Crystal, Space group, Theory, Largest persistent d-electron local moment in the paramagnet [Bohr magnetons], Largest equal-time local magnetic moment of any d shell [Bohr magnetons], Quasi-particle mass in units of the bare band mass
RhNi, I41/amd, PBEsol+DMFT, 0.203, 1.277, 1.567